At the SevenNet-0 (machine-learned potential) level, cubic CuZrF6 (Fm-3m) (remark: doubtful: it includes the strain energy of another functional's geometry) shows a formation energy of -2.8 eV/atom.
At the r²SCAN level, NbFe2Ni5 (I4/mmm) shows a lowest optical phonon at the zone centre (negative if imaginary) of 107.7 cm⁻¹.
At the r²SCAN level, Cu₂HgSnTe₄ (I-42m, #121) (+2.4% uniaxial strain parallel to [001]) shows a volume of 30 Å³/atom.
According to SevenNet-0 (machine-learned potential), Fe₇Pt (P4/mmm, #123) (remark: without LO-TO splitting) has a highest zone-center phonon frequency of 232 cm-1.
At the MACE-MPA-0 (machine-learned potential) level, Sn₃Zn₂CdS₃Se₃ (Cm, #8) shows a lowest optical phonon at the zone centre (negative if imaginary) of 11.10 cm⁻¹.
At the optB88-vdW level, a sheet of K2O (on the lattice of Tl2O) shows an ionization energy of 0.7 eV.
According to r²SCAN, brownmillerite Sr₂In₂O₅ has a formation energy of -2.4 eV/atom.
According to GW (G0W0 from PBE), MgCd4Zn3Te8 (P3m1) has a calculated smallest direct gap of 1.563 eV.
According to HSE06+D3(BJ), C5H5NO3S (P21/c) (at 2 GPa) (remark: without LO-TO splitting) has a highest zone-center phonon frequency of 3304 cm-1.
At the PBEsol level, Sr2YScAg4Zn4 (C2/m) shows a volume of 22 Å³/atom.
At the PBEsol+SOC level, VPtAl (P6₃/mmc, #194) (FM) (remark: doubtful) shows a largest spin moment on one atom of 0.150 μB.
At the HSE06 level, AgPd₂Zn (Fm-3m, #225) (I4/mmm symmetry prior to optimization) shows an energy relative to the Fm-3m structure of -1.03 meV/atom and a Poisson's ratio (Hill average) of 0.392.
According to HSE06, NbAu3 (Pmmn) has a lowest optical phonon at the zone centre (negative if imaginary) of 60.09 cm⁻¹.
According to MACE-MPA-0 (machine-learned potential), Ir₂Pt₇ (P-31m, #162) has a bulk modulus of 272 GPa.
At the PBEsol level, Cs₃ScF₆ (Fm-3m, #225) (keeping the Rb₃ScF₆ lattice) shows a median energy of the optical transitions of 12.99 eV.
According to PBEsol, ScPt2Co (P4/mmm) has a formation energy of -0.8 eV/atom.
According to PET-OMat-S+D3(BJ) (machine-learned potential), In₃AlN₃As (Pm, #6) (+2.4% (100) biaxial strain) has a volume of 18 Å³/atom.
According to r2SCAN+D3(BJ)-ATM+SOC, V₂GaC MAX phase has a density of states within about 0.2 eV of the Fermi level of 0.559 states/eV per atom.
According to PBEsol+DMFT, MgHfCo₂ (Fm-3m, #225) has a largest lasting moment of a d shell in the paramagnet of 0.104 μB, a largest instantaneous moment of a d shell of 1.370 μB and a mass enhancement of the quasiparticles of 1.316.
At the HSE06+D3 level, C₄Br₄S₃ (P-1, #2) (remark: doubtful) shows a mean electron effective mass of 1.86 m_e.
According to PBEsol, RhCo2Cu2Al (Imm2) has a formation energy of 0.0 eV/atom.
According to PBEsol+DMFT, ZrNb₂N (P4/nmm, #129) has a calculated band gap of 0.0 eV.
At the PBEsol level, NpAs2 (P4/nmm) shows a net magnetic moment of 1.0 μB/atom.
At the PBEsol level, SrCF (C2/m, #12) (-4.5% (001) biaxial strain) shows a mean electron effective mass of 0.86 m_e.